Simulation summary

1. Al₈CaMn₄ [I4/mmm, tetragonal]: LDA (remark: not the ground state; doubtful) mean density of states in a window of roughly ±0.4 eV centred on EF 0.756 states/eV per atom